Task: estimate the r2SCAN+rVV10 result for the (10-10) surface of MgCN2 in R-3m (7.5 Å film).
Answer: calculated band gap 0.0 eV